Computed values

NiY3 (Pnma, no. 62), (010) face / RPBE / adsorption energy of whole H2O in RPBE -0.72 eV